Calculated properties

LiTiVO4 (space group P4122), metal: Li, role: anode
functional: DFT (r2SCAN)
average potential for lithium uptake down to 0.05 V: 0.56 V
Li storage capacity down to 0.05 V: 1000 mAh/g
relative volume change upon reaction with lithium down to 0.05 V: 65 %

Cr3Zr4S8 (space group P-3m1)
functional: DFT (r2SCAN)
average potential for lithium uptake down to 0.05 V: 0.88 V
Li storage capacity down to 0.05 V: 552 mAh/g
relative volume change upon reaction with lithium down to 0.05 V: 85 %